Ti2NbGe6 (space group C222), -2% biaxial strain in the (010) plane / TPSS / density of states within about 0.2 eV of the Fermi energy 0.330 states/eV per atom / mean in-plane normal stress in the tension-positive convention -7.476 GPa
GeSi7 (space group P-43m) / GFN1-xTB (tight binding) / min. optical phonon freq. at Γ (imag. as negative) 98.87 cm-1